According to rVV10, C8H10 (space group P21/c) (at 3 GPa) has an electron effective mass m* of 1.78 m_0. According to GGA-PBEsol, PbMg2Se2Te (space group Immm) (+2.25% uniaxial strain along [001], other dimensions held) has an electron effective mass m* of 0.31 m_0. At the r²SCAN level, Li4SrCS (space group P-6m2) shows an electron effective mass m* of 0.30 m_0. At the LDA level, ZrSnSi2O8 (space group I-4) shows an electron effective mass m* of 0.49 m_0.